Compound & Case & Theory & Remark & Result \\
\hline
amorphous In-Ga-Zn-O (In:Ga:Zn = 1:1:4) & Zn atom (bonded to 5 O; 2.35 Å from the defect) at interstitial H (charge +1; as a hydroxyl; nearest metals Zn at 2.3 Å, Zn at 2.4 Å, Zn at 2.4 Å, In at 2.5 Å and Zn at 2.6 Å) & LAK on r2SCAN geometries & such values missed their lab check; a learned potential made the glass; includes a lasting rearrangement of the glass; the sign means little, as η is near 1 & ⁶⁷Zn quadrupole coupling constant (C_Q) 12.6 MHz \\
InGaZnO$_{4}$ with an amorphous structure & Zn atom (bonded to 5 O and 1 H; to 6 O without the defect; 2.02 Å from the defect) at an O vacancy holding one H (charge -1; as H on metal; the missing O was bonded to 1 In, 2 Ga and 1 Zn; nearest metals Ga at 2.0 Å, Zn at 2.0 Å, Ga at 2.2 Å, In at 2.4 Å and Zn at 3.3 Å) & r²SCAN & such values missed their lab check; a learned potential made the glass; it may ionize in a larger cell; metals trap two of the electrons, and in HSE06 such forms are almost never as stable as charge +1 & ⁶⁷Zn quadrupole coupling constant (C_Q) -11.0 MHz; asymmetry η$_{Q}$ of the quadrupole coupling tensor 0.51 \\
amorphous ternary oxide containing indium and zinc in a mole ratio of 1 to 3 & Zn atom (bonded to 4 O; 3.32 Å from the defect) at interstitial H (charge -1; as a hydroxyl; nearest metals Zn at 2.2 Å, In at 2.4 Å, Zn at 2.5 Å, In at 2.6 Å and Zn at 2.6 Å) & LAK on r2SCAN geometries & such values missed their lab check; a learned potential made the glass; it may ionize in a larger cell; metals trap two of the electrons, and in HSE06 such forms are almost never as stable as charge +1; includes a lasting rearrangement of the glass & ⁶⁷Zn quadrupole coupling constant (C_Q) -8.0 MHz \\
amorphous In-Ga-Zn-O (In:Ga:Zn = 1:3:6) & Zn atom (bonded to 4 O at 1.93 to 2.22 Å), non-defective cell, melt-quench realization 4 & r²SCAN & such values missed their lab check; a learned potential made the glass & ⁶⁷Zn quadrupole coupling constant (C_Q) 36.7 MHz; asymmetry η$_{Q}$ of the quadrupole coupling tensor 0.52 \\
amorphous ternary oxide containing indium and zinc in a mole ratio of 1 to 2 & Zn atom (bonded to 5 O at 1.98 to 2.20 Å), non-defective cell, melt-quench realization 2 & r²SCAN & such values missed their lab check; a learned potential made the glass; the sign means little, as η is near 1 & ⁶⁷Zn quadrupole coupling constant (C_Q) 13.7 MHz; asymmetry η$_{Q}$ of the quadrupole coupling tensor 0.90 \\
amorphous In-Ga-Zn-O (In:Ga:Zn = 4:1:1) & Zn atom (with a share of the trapped electrons; neighbours O at 1.88 and 1.94 Å; nearest metal In at 2.60 Å; 4.47 Å from the defect) at interstitial H (charge -1; as a hydroxyl; nearest metals Zn at 2.5 Å, In at 2.8 Å, In at 2.8 Å, Ga at 3.0 Å and Ga at 3.1 Å) & HSE06 on r2SCAN geometries & such values missed their lab check; a learned potential made the glass; it may ionize in a larger cell; metals trap two of the electrons, and in HSE06 such forms are almost never as stable as charge +1 & ⁶⁷Zn quadrupole coupling constant (C_Q) 48.5 MHz; asymmetry η$_{Q}$ of the quadrupole coupling tensor 0.40 \\
amorphous In-Ga-Zn-O (In:Ga:Zn = 1:1:2) & Zn atom (bonded to 4 O at 1.93 to 2.11 Å) (the higher in coupling of 2 such), non-defective cell, melt-quench realization 4 & LAK on r2SCAN geometries & such values missed their lab check; a learned potential made the glass; the sign means little, as η is near 1 & ⁶⁷Zn quadrupole coupling constant (C_Q) 18.6 MHz \\
amorphous ternary oxide containing indium and zinc in a mole ratio of 1 to 1 & Zn atom (bonded to 4 O at 1.92 to 1.98 Å), non-defective cell, melt-quench realization 2 & LAK on r2SCAN geometries & such values missed their lab check; a learned potential made the glass & ⁶⁷Zn quadrupole coupling constant (C_Q) 18.9 MHz \\
amorphous ternary oxide containing gallium and zinc in a mole ratio of 5 to 1 & Zn atom (bonded to 4 O; 2.86 Å from the defect) at an O vacancy (charge +2; the missing O was bonded to 1 Ga and 2 Zn; nearest metals Ga at 2.3 Å, Zn at 2.9 Å, Ga at 2.9 Å, Zn at 2.9 Å and Ga at 3.3 Å) & HSE06 on r2SCAN geometries & such values missed their lab check; a learned potential made the glass; the sign means little, as η is near 1 & ⁶⁷Zn quadrupole coupling constant (C_Q) -25.7 MHz \\
amorphous ternary oxide containing gallium and zinc in a mole ratio of 1 to 5 & Zn atom (bonded to 4 O; 3.56 Å from the defect) at an O vacancy holding one H (charge +1; as H on metal; the missing O was bonded to 4 Zn; nearest metals Zn at 1.7 Å, Zn at 2.1 Å, Zn at 2.7 Å, Zn at 2.7 Å and Ga at 3.2 Å) & r²SCAN & such values missed their lab check; a learned potential made the glass & ⁶⁷Zn quadrupole coupling constant (C_Q) 18.1 MHz; asymmetry η$_{Q}$ of the quadrupole coupling tensor 0.56 \\
amorphous In-Ga-Zn-O (In:Ga:Zn = 4:2:3) & Zn atom (bonded to 4 O; 3.70 Å from the defect) at interstitial H (charge -1; as a hydroxyl; nearest metals Zn at 2.3 Å, Zn at 2.3 Å, Zn at 2.5 Å, In at 2.7 Å and In at 3.1 Å) & r²SCAN & such values missed their lab check; a learned potential made the glass; it may ionize in a larger cell; metals trap two of the electrons, and in HSE06 such forms are almost never as stable as charge +1 & ⁶⁷Zn quadrupole coupling constant (C_Q) -17.0 MHz; asymmetry η$_{Q}$ of the quadrupole coupling tensor 0.56 \\
amorphous In-Ga-Zn-O (In:Ga:Zn = 5:1:6) & Zn atom (bonded to 4 O; 3.86 Å from the defect) at an O vacancy holding one H (charge +1; as H on metal; the missing O was bonded to 1 In, 1 Ga and 1 Zn; nearest metals Zn at 1.8 Å, Ga at 2.0 Å, In at 2.7 Å, Zn at 3.3 Å and Zn at 3.4 Å) & LAK on r2SCAN geometries & such values missed their lab check; a learned potential made the glass & ⁶⁷Zn quadrupole coupling constant (C_Q) 29.4 MHz \\
amorphous ternary oxide containing gallium and zinc in a mole ratio of 1 to 2 & Zn atom (bonded to 4 O; to 5 O without the defect; 3.80 Å from the defect) at an O vacancy (charge +2; the missing O was bonded to 2 Ga and 2 Zn; nearest metals Zn at 1.6 Å, Zn at 2.1 Å, Ga at 2.4 Å, Ga at 2.9 Å and Zn at 3.1 Å) & HSE06 on r2SCAN geometries & such values missed their lab check; a learned potential made the glass; includes a lasting rearrangement of the glass & ⁶⁷Zn quadrupole coupling constant (C_Q) -24.4 MHz \\
amorphous In-Ga-Zn-O (In:Ga:Zn = 5:1:3) & Zn atom (bonded to 5 O; 3.96 Å from the defect) at an O vacancy (charge +2; the missing O was bonded to 2 In and 2 Zn; nearest metals Zn at 2.3 Å, In at 2.6 Å, Zn at 2.8 Å, In at 2.8 Å and Ga at 3.1 Å) & LAK on r2SCAN geometries & such values missed their lab check; a learned potential made the glass; includes a lasting rearrangement of the glass & ⁶⁷Zn quadrupole coupling constant (C_Q) -19.4 MHz \\
amorphous In-Ga-Zn-O (In:Ga:Zn = 3:1:2) & Zn atom (bonded to 4 O; 2.86 Å from the defect) at an O vacancy (charge 0; the missing O was bonded to 1 In, 1 Ga and 2 Zn; nearest metals Ga at 1.7 Å, In at 1.9 Å, Zn at 2.4 Å, Zn at 2.9 Å and Zn at 2.9 Å) & LAK on r2SCAN geometries & such values missed their lab check; a learned potential made the glass; includes a lasting rearrangement of the glass & ⁶⁷Zn quadrupole coupling constant (C_Q) -18.6 MHz \\
amorphous In-Ga-Zn-O (In:Ga:Zn = 10:1:1) & Zn atom (bonded to 5 O; 2.66 Å from the defect) at an O vacancy holding two H (charge +2; as one H on metal and a hydroxyl; the missing O was bonded to 3 In and 1 Zn; nearest metals In at 1.9 Å, In at 2.3 Å, Zn at 2.6 Å, In at 2.8 Å and In at 3.4 Å) & LAK on r2SCAN geometries & such values missed their lab check; a learned potential made the glass & ⁶⁷Zn quadrupole coupling constant (C_Q) -18.3 MHz \\